Computed values

Within PBEsol, ScGe2TaO6 in Fm-3m is found to have a formation energy of -2.06 eV per atom.

Hf2CS2 in I4/mmm was studied in r2SCAN+D3(BJ), where its formation energy equals -1.09 eV per atom.

Within PBEsol, Mg5S3Se2 in R3m is found to have a formation energy of -1.33 eV per atom.

ZrLi5P3 in C2/c was studied in PBE, where its formation energy equals -0.82 eV per atom.